First-principles data

interstitial O in amorphous InGaZnO4 of low density (5.24 g/cm³), at a site where it rests at charge 0 as a peroxide ion, with O bonded to In at 2.15 Å, In at 2.43 Å, and O bonded to In at 2.15 Å, In at 2.23 Å / DD-PBE0 (remark: a learned potential made the glass; not checked against measurements, and a related check on crystals missed; a single hole may be bound too weakly; one site in one model; includes a lasting rearrangement of the glass) / transition level below conduction band (0/-1) 1.07 eV / transition level below conduction band (-1/-2) 2.08 eV / transition level above valence band (0/-1) 2.77 eV / transition level above valence band (-1/-2) 1.76 eV